DFT results

1. (10-10)-oriented AgLuTe2 surface (#164), 11.1 Å film: HLE17 ionization potential 6.4 eV
2. (110)-oriented TaMg2N3 surface (#15), 14.9 Å film: HLE17 ionization potential 5.2 eV
3. MnCaCl6, neutral Cl-site vacancy (V_{Cl}) in a sheet, 32-atom cell: GGA-PBEsol ionization potential 6.8 eV
4. (11-20)-oriented CuKSe surface (#194), 8.2 Å film: r²SCAN+rVV10 ionization potential 4.0 eV
5. Ga3InSe4 (#8), freestanding sheet, 2 layers: SCAN+rVV10 (remark: doubtful) ionization potential 5.9 eV
6. Cd2SnSiP4 (I-4), (100) surface, 14.4 Å film: MS1 ionization potential 5.1 eV
7. (100)-oriented Sr3AsSb surface (#59), 9.5 Å film: mBEEF ionization potential 3.3 eV
8. (010)-oriented TiRb2Br4I2 surface (#12), 11.2 Å film: HSE ionization potential 6.7 eV
9. (10-10)-oriented strontium zinc oxide surface (#152), 16.3 Å film: HISS ionization potential 5.7 eV
10. Mg4ZnSe5 (R3m), (11-20) surface, 8.3 Å film: N12-SX ionization potential 6.5 eV
11. (001)-oriented AlBiO3 surface (#54), 19.6 Å film: GGA-PBEsol ionization potential 5.9 eV
12. (010)-oriented TaCuRb2Se4 surface (#70), 10.4 Å film: HISS ionization potential 5.3 eV
13. Li2HOCl (P4mm), sheet, 2 layers: rVV10 (remark: doubtful) ionization potential 8.6 eV
14. (100)-oriented CuAsSe2 surface (#33), 7.6 Å film: HISS ionization potential 5.8 eV
15. InAl4P2As3 (Imm2), (100) surface, 8.0 Å film: HSE ionization potential 5.6 eV
16. (010)-oriented Sr4SbBr5 surface (#12), 4.6 Å film: GGA-PBEsol ionization potential 4.2 eV
17. (11-20)-oriented AlInSbAs surface (#156), 4.3 Å film: N12 ionization potential 5.0 eV
18. (110)-oriented Bi2SnMg surface (#122), 9.5 Å film: HSEsol ionization potential 4.7 eV
19. (100)-oriented TaAsO5 surface (#85), 16.6 Å film: GGA-PBEsol ionization potential 7.8 eV
20. (110)-oriented Cd2SeTe surface (#26), 11.5 Å film: BLYP ionization potential 5.2 eV
21. ZnKP, (11-20) slab, about 10 Å thick (on the ordered crystal's own axes), with Rb for the outermost K: HSE ionization potential 3.8 eV
22. germanium diarsenide, neutral antisite Ge on the As sublattice (Ge_{As}) (site 4 of 4) in a sheet, 48-atom cell: r²SCAN+D3(BJ)-ATM ionization potential 5.2 eV
23. CdZn2Te3 (Imm2), (010) surface, 13.2 Å film: HSE ionization potential 5.7 eV
24. NaAlSe2 (I-42d), (110) surface, 4.7 Å film: revTPSS ionization potential 5.6 eV
25. Bi2OS2 (C2/m), sheet, 2 layers: r²SCAN+D3(BJ) ionization potential 5.4 eV
26. PtLi2Br6 (#162), freestanding sheet, 1 layer: DFT-LDA ionization potential 7.3 eV
27. (001)-oriented Ti2NiO5 surface (#63), 4.9 Å film: HISS ionization potential 7.4 eV
28. matlockite-type BaFI (P4/nmm), (100) surface, 11.5 Å film: PBEsol+D3 ionization potential 4.9 eV
29. (101)-oriented Sc2Sr2BaO6 surface (#139), 4.0 Å film: HSEsol ionization potential 5.4 eV
30. (11-20)-oriented HgSrO2 surface (#166), 11.5 Å film: HSE ionization potential 5.3 eV
31. Ga2HgSe2, (010) slab, about 9 Å thick ({11-20} on the underlying hexagonal axes), with S for the outermost Se: r²SCAN ionization potential 5.2 eV
32. MgSeO4 (I-4), (100) surface, 8.1 Å film: DFT-LDA ionization potential 9.0 eV